Calculated properties

We ran r²SCAN on Ba2S2Se2Si in P21/m (remark: doubtful) and found that its harmonic mean of the directional hole effective masses is 0.540 mₑ.